Q: What does transition-state theory on r2SCAN+rVV10 give for the reaction O-H* + Hf(OiPr)4 → O-Hf(OiPr)3* + iPrOH (Hf(OiPr)4 = tetraisopropoxohafnium) at a full inhibitor layer of bis(dimethylamino)dimethylsilane (bound by SiMe2(NMe2)2 + H* → SiC4H12N* + C2H7N; 2.1 per nm²), less one molecule per cell, on amorphous SiO2 with 4.1 OH per nm² (1.45 nm² cell, gas at 10 Pa) (remark: not checked against measurements; one patch of a glass that a learned potential made; the reference layer relaxed to a lower form; the separated products may be too high; the slab has a lower form; with estimated vibrations)?
A: The activation energy from the local Arrhenius slope for gaseous product desorption at 250 °C is 0.87 eV, the log10 of the pre-exponential of the product desorption step in s⁻¹ at 250 °C is 17.6 and the log10 k_des (k_des in s⁻¹) for the gaseous product at 250 °C is 9.2.